Ge(111):H, reaction SiH3CH3(g) + H* → SiH2CH3* + H2(g) (exchange with a surface group; the two bonds swap partners) at a surface Ge atom, 1.25 nm² slab cell / transition-state theory on r2SCAN+rVV10 (remark: not checked against measurements) / log10 of the reaction rate per free site in s⁻¹ from the gas at 1 Torr and 300 °C: -16.0 / log10 of the reaction rate per free site in s⁻¹ from the gas at 1 Torr and 400 °C: -13.1 / log10 of the reaction rate per free site in s⁻¹ from the gas at 1 Torr and 500 °C: -11.1